Calculated properties

intermetallic ScTa<sub>2</sub>Fe (space group No. 123) by SevenNet-l3i5 (machine-learned potential) => formation energy 0.01 eV/atom
ScInN2 (space group C2/m) by GGA-PBEsol => formation energy -0.93 eV/atom
Cd<sub>2</sub>MnB<sub>2</sub>O<sub>6</sub> (space group No. 2) by PBE+U => formation energy -2.21 eV/atom
GaBP2 (space group P3m1) by GGA-PBEsol => formation energy -0.15 eV/atom
Ru<sub>3</sub>SiGe<sub>4</sub> (space group No. 156) by MS2 (remark: doubtful: it includes the strain energy of another functional's geometry) => formation energy 0.13 eV/atom
intermetallic Fe<sub>2</sub>PtCo (space group No. 65) by SevenNet-0 (machine-learned potential) => formation energy -0.11 eV/atom
GeSc<sub>2</sub>S<sub>2</sub>Te<sub>2</sub> (space group No. 119) by GGA-PBE (remark: doubtful: it includes the strain energy of another functional's geometry) => formation energy -1.03 eV/atom
erbium cobalt silicide (Er<sub>2</sub>Co<sub>3</sub>Si<sub>5</sub>) (space group No. 72) by GGA-PBE => formation energy -0.77 eV/atom
Sn2Sc2Se5 (space group Cm) by r²SCAN => formation energy -1.20 eV/atom
CaCu5-type YCu5 (space group P6/mmm) by GGA-PBEsol => formation energy -0.19 eV/atom
tantalum indium sulfide (TaInS<sub>2</sub>) (space group No. 194) by r²SCAN => formation energy -1.02 eV/atom
barium hafnium titanium oxide (Ba<sub>3</sub>HfTi<sub>2</sub>O<sub>9</sub>) (space group No. 35) by GGA-PBE (remark: doubtful: it includes the strain energy of another functional's geometry) => formation energy -3.13 eV/atom
Al<sub>8</sub>P<sub>3</sub>As<sub>5</sub> (space group No. 8), Cm-type order, 46% pairs of dissimilar atoms by r²SCAN (remark: doubtful: it includes the strain energy of another functional's geometry) => formation energy -0.67 eV/atom
LiCdAsO<sub>4</sub> (space group No. 82) by GGA-PBEsol (remark: doubtful: it includes the strain energy of another functional's geometry) => formation energy -1.47 eV/atom
lanthanum scandium oxide (La<sub>2</sub>ScO<sub>2</sub>) (space group No. 139) by GGA-PBEsol (remark: doubtful: a missing or small moment may come from starting with too little spin, or none) => formation energy -2.03 eV/atom
barium zirconium titanium oxide (Ba<sub>2</sub>ZrTiO<sub>6</sub>) (space group No. 25) by GGA-PBE => formation energy -3.19 eV/atom
manganese cobalt nickel boride (MnCoNi<sub>2</sub>B<sub>2</sub>) (space group No. 42) by GGA-PBEsol => formation energy -0.32 eV/atom
AgCrS<sub>2</sub> (silver chromium disulfide) (space group No. 160) by GGA-PBE => formation energy -0.47 eV/atom
magnesium manganese molybdenum oxide (Mg<sub>2</sub>MnMoO<sub>6</sub>) (space group No. 14) by PBE+U => formation energy -2.43 eV/atom
Pb<sub>2</sub>SSe (space group No. 123) by SevenNet-l3i5 (machine-learned potential) => formation energy -0.55 eV/atom
LaYLu2O6 (space group P-3m1) by MACE-MPA-0 (machine-learned potential) => formation energy -3.70 eV/atom
In<sub>2</sub>SiO<sub>5</sub> (space group No. 62) by LDA (remark: doubtful: it includes the strain energy of another functional's geometry) => formation energy -2.33 eV/atom
wurtzite cadmium(II) selenide by PET-OMat-S (machine-learned potential) => formation energy -0.62 eV/atom [observed: formation enthalpy -143.1 kJ/mol (α, 298.15 K, selected value from second and third law evaluations, vapour pressure and EMF)]
TaHf<sub>2</sub>S<sub>4</sub>Se<sub>2</sub> (space group No. 164) by PBE+D3(BJ) => formation energy -1.36 eV/atom